r2SCAN+U run on ferric oxide (Fe₂O₃) (Ia3̄) finished: minimum Fe–O interatomic distance = 1.97 Å
r2SCAN run on monoclinic HfO2 (P21/c), Al on Hf's site next to Ta on Hf's site (remark: the host may rearrange around Al_Hf–Ta_Hf(+2)) finished: E(+2/+1) - E_VBM = -0.31 eV
r2SCAN run on L21 Zn₂AuAg(111) slab, a half layer of Ag termination above Zn finished: change in distance of the outermost Ag atoms from the slab midplane on relaxation = -0.25 Å
r2SCAN run on GaAu₂Y(101̄0) slab (P6₃/mmc), YAu₂ termination above YAu₂ finished: work function = 3.70 eV
r2SCAN with HSE06 band edges run on tricalcium tungstate (Ca₃WO₆) (R3̄), Li_Ca center finished: spectral width of the emission at T = 300 K (e⁻ capture, initial q = 0) = 0.75 eV
r2SCAN run on rock salt magnesium sulfide(110) slab (Fm3̄m), a half layer of MgS termination above MgS, from the bulk band edges finished: conduction band minimum below the vacuum level = 2.23 eV
r2SCAN run on ErPtIn (P-62m), (10-10) surface, ending in Er over Pt finished: surface energy γ = 1.45 J m-2
r2SCAN+rVV10 run on Zr₃IBr₇ (P3m1) finished: average volume per atom = 30.1 Å3/atom